Calculated properties

1. ordered Ga1.5Al0.5O3 (R3): DFT (PBE) directional harmonic mean hole mass ⟨1/mh*⟩⁻¹ 1.520 m_e
2. ordered Sn0.5Ge0.5Se0.75Te0.25 (Pm): DFT-LDA (remark: doubtful: the gap is so narrow that the bands may be inverted) directional harmonic mean hole mass ⟨1/mh*⟩⁻¹ 0.192 m_e
3. cubic SrTiO3, uniaxially strained by +1% along [110]: DFT (PBEsol) directional harmonic mean hole mass ⟨1/mh*⟩⁻¹ 1.130 m_e, energy relative to the unstrained structure 1.084 meV atom⁻¹, uniaxial stress (tension positive) 2.837 GPa
4. cubic LaAlO3, uniaxially strained by -3% along [110]: PBE+D3 (remark: doubtful) directional harmonic mean hole mass ⟨1/mh*⟩⁻¹ 0.907 m_e
5. PbBi2TiO6 (R32), external pressure of 6 GPa: DFT (PBE) directional harmonic mean hole mass ⟨1/mh*⟩⁻¹ 0.668 m_e
6. TaNbO5 (I4mm): DFT (PBEsol) (remark: doubtful) directional harmonic mean hole mass ⟨1/mh*⟩⁻¹ 1.462 m_e
7. Li2TiMoO6 (R3), (11-20)-plane biaxial strain: +3%, cell clamped out of plane: DFT (PBE) directional harmonic mean hole mass ⟨1/mh*⟩⁻¹ 2.357 m_e, energy relative to the unstrained structure 11.72 meV atom⁻¹, half-trace of the in-plane stress tensor (compression negative) 5.650 GPa
8. WMoS4 (R3m), +3% uniaxial strain along [11-20], other dimensions held: PBE+D3(BJ) directional harmonic mean hole mass ⟨1/mh*⟩⁻¹ 0.619 m_e, energy relative to the unstrained structure 10.54 meV atom⁻¹, uniaxial stress (tension positive) 6.509 GPa
9. ordered Sn0.25Ge0.25Si0.5O2 (P3), external pressure of 4 GPa: DFT (PBEsol) directional harmonic mean hole mass ⟨1/mh*⟩⁻¹ 1.572 m_e
10. ordered Mg0.125Zn0.875S (Pm): DFT (PBE) directional harmonic mean hole mass ⟨1/mh*⟩⁻¹ 0.460 m_e
11. ordered W0.5Mo0.5Se2 (P-3m1), external pressure of 3 GPa: DFT-LDA directional harmonic mean hole mass ⟨1/mh*⟩⁻¹ 0.871 m_e
12. YIn2N3 (P-3m1): DFT (PBEsol) (remark: doubtful) directional harmonic mean hole mass ⟨1/mh*⟩⁻¹ 0.632 m_e
13. ordered NaTa0.5Nb0.5O3 (Amm2): DFT (PBEsol) (remark: doubtful) directional harmonic mean hole mass ⟨1/mh*⟩⁻¹ 4.514 m_e
14. InB3N2As2 (Imm2): r2SCAN+D3(BJ) (remark: doubtful) directional harmonic mean hole mass ⟨1/mh*⟩⁻¹ 0.546 m_e
15. CaAl2ZrO6 (R32), external pressure of 4.5 GPa: DFT (PBEsol) directional harmonic mean hole mass ⟨1/mh*⟩⁻¹ 0.972 m_e
16. Sb2SSeTe (R3m), +0.75% biaxial strain in the (0001) plane: PBE+D3 directional harmonic mean hole mass ⟨1/mh*⟩⁻¹ 0.205 m_e, energy relative to the unstrained structure 0.771 meV atom⁻¹, half-trace of the in-plane stress tensor (compression negative) 0.617 GPa
17. CsKY2Cd2N4 (I-42m), +0.8% biaxial strain in the (001) plane: r2SCAN+rVV10 directional harmonic mean hole mass ⟨1/mh*⟩⁻¹ 2.005 m_e
18. InAl2GaPAs3 (Pm), +1.5% biaxial strain in the (001) plane, other dimensions held: DFT (PBEsol) (remark: doubtful) directional harmonic mean hole mass ⟨1/mh*⟩⁻¹ 0.148 m_e
19. elpasolite Cs2LiLaI6: DFT (PBEsol) (remark: doubtful) directional harmonic mean hole mass ⟨1/mh*⟩⁻¹ 0.935 m_e
20. ordered Cd0.5Zn0.5GeO2 (Cm): DFT (PBE) directional harmonic mean hole mass ⟨1/mh*⟩⁻¹ 0.775 m_e
21. InAl5P6 (Pmm2), with the lattice vectors of InAl5As6: DFT (PBE) directional harmonic mean hole mass ⟨1/mh*⟩⁻¹ 0.466 m_e
22. AgTlTeO3 (Iba2): r2SCAN meta-GGA directional harmonic mean hole mass ⟨1/mh*⟩⁻¹ 4.160 m_e
23. KLaHfTiO6 (F-43m), external pressure of 4 GPa: DFT (PBEsol) (remark: doubtful) directional harmonic mean hole mass ⟨1/mh*⟩⁻¹ 1.260 m_e
24. Na2CoSnO4 (C2/m), -2% biaxial strain in the (001) plane: r2SCAN meta-GGA (remark: doubtful) directional harmonic mean hole mass ⟨1/mh*⟩⁻¹ 5.476 m_e
25. HfWO5 (Pmc21): DFT-LDA (remark: doubtful) directional harmonic mean hole mass ⟨1/mh*⟩⁻¹ 2.877 m_e
26. SnSi5Ge6 (C2), +3% uniaxial strain along [010]: DFT (PBE) (remark: doubtful: the gap is so narrow that the bands may be inverted) directional harmonic mean hole mass ⟨1/mh*⟩⁻¹ 0.083 m_e
27. PbHfO2S (P4/mmm), external pressure of 12 GPa: optB86b-vdW (remark: doubtful) directional harmonic mean hole mass ⟨1/mh*⟩⁻¹ 0.180 m_e
28. KInBr2 (P-3m1): r2SCAN meta-GGA (remark: doubtful) directional harmonic mean hole mass ⟨1/mh*⟩⁻¹ 1.217 m_e
29. BaSrHf2O6 (Pmm2): r2SCAN meta-GGA (remark: doubtful) directional harmonic mean hole mass ⟨1/mh*⟩⁻¹ 1.302 m_e
30. ordered Mg0.125Zn0.875O (R3m), biaxially strained by -1.5% in the (10-10) plane: DFT-LDA directional harmonic mean hole mass ⟨1/mh*⟩⁻¹ 0.446 m_e
31. ordered Si2.5Ge0.5N4 (Pm): DFT (PBEsol) directional harmonic mean hole mass ⟨1/mh*⟩⁻¹ 1.068 m_e
32. ordered Sn0.2Si0.8C (P3m1): optB88-vdW directional harmonic mean hole mass ⟨1/mh*⟩⁻¹ 0.604 m_e